{"compound": "CaBi2O4", "space_group": "C2/m", "method": "DFT-PBEsol", "ΔE_f [eV/atom]": -1.81}
{"compound": "Al2Mg2Zn", "space_group": "#10", "method": "DFT (LDA)", "remark": "doubtful: it includes the strain energy of another functional's geometry", "ΔE_f [eV/atom]": 0.07}
{"compound": "AuCdCu2Sc4", "space_group": "#166", "method": "optPBE-vdW", "ΔE_f [eV/atom]": -0.42}
{"compound": "Ag4Ge3Sr2Zn", "space_group": "#115", "method": "PET-OMAD-S (machine-learned potential)", "ΔE_f [eV/atom]": -0.31}
{"compound": "ordered HfTe0.5Se0.5", "space_group": "#26", "method": "DFT-PBEsol", "ΔE_f [eV/atom]": -0.89}
{"compound": "ordered InAs0.5P0.5", "space_group": "#129", "system": "(2+2) SL", "method": "RPA@r²SCAN", "ΔE_f [eV/atom]": -0.06}
{"compound": "Mo4Ta", "space_group": "#87", "method": "DFT-PBEsol", "ΔE_f [eV/atom]": -0.10}
{"compound": "BaMg2Si2Sr", "space_group": "#99", "method": "r²SCAN+rVV10", "remark": "doubtful: it includes the strain energy of another functional's geometry", "ΔE_f [eV/atom]": -0.48}